Calculated properties

Within r2SCAN+rVV10, the Ba-Sn compound BaSn2 [P-3m1] is found to have a shear modulus of 23 GPa and a Young's modulus of 57 GPa.
The (110) surface of MnRhGe [Ima2] was studied in r2SCAN, where its surface energy equals 1.56 J/m2.
The (110) surface of Hf2RuOs [Fm-3m] was studied in r2SCAN+rVV10, where its work function equals 4.54 eV.
Cd2PCl2 [P21/c] was studied in DD-RSH-CAM with spin-orbit coupling, where its theoretical band gap equals 2.86 eV.
Pd7B3 [P63mc] was studied in r2SCAN+rVV10, where its formation energy equals -0.25 eV/atom.
Within r2SCAN+rVV10, the lithium aluminum telluride LiAlTe2 [I-42d] is found to have a bulk modulus of 32 GPa.
Within band alignment (HSE06, as a correction to r2SCAN), the (0001) surface of Tl4V2O7 [P-3m1] is found to have a barrier for electrons from cubic SiC by HSE06 of 2.52 eV, a barrier for holes from cubic SiC by HSE06 of -1.30 eV and a limiting barrier from cubic SiC by HSE06 at the most stable face of -1.30 eV.
BaLaCuTe3 [Pnma] was studied in r2SCAN, where its formation energy equals -1.54 eV/atom.
ordered Hg0.125Zn0.875O2 [R-3] was studied in G0W0 with the Bethe-Salpeter equation (from r2SCAN), where its theoretical optical gap by G0W0 and the Bethe-Salpeter equation equals 3.40 eV and its theoretical binding energy of the exciton that the optical gap counts equals 0.79 eV.
Within r2SCAN, the calcium zinc iridium oxide Ca2ZnIrO6 [P21/c] is found to have a magnetic moment of 0.00 μB/atom.
A (110) slab of thallium gallium telluride TlGaTe2 [I4/mcm] was studied in the study of adsorption in HSE06 (starting from r2SCAN+rVV10's structures), where its adsorption energy of CO by HSE06 equals -0.01 eV.
Within r2SCANh, LaNiB3O7 [Cmme] is found to have a magnetic moment of 0.00 μB/atom.
Within r2SCAN, BiInTe [Pnma] is found to have an energy of the cheapest swap of two unlike atoms of 0.65 eV.
A (110) slab of neodymium iron oxide Nd3FeO6 [Cmc21] was studied in band alignment (HSE06, as a correction to r2SCAN) (remark: 4f levels left out), where its barrier for electrons from InP by HSE06 equals 2.91 eV, its barrier for holes from InP by HSE06 equals 0.01 eV and its limiting barrier from InP by HSE06 at the most stable face equals 0.01 eV.
The (001) surface of Pd5AlP [P4/mmm] was studied in r2SCAN, where its work function equals 5.32 eV.
Within r2SCAN, a (310) slab of Sr-Cu-Sn compound SrCu2Sn2 [C2/m] is found to have a surface energy of 0.68 J/m2.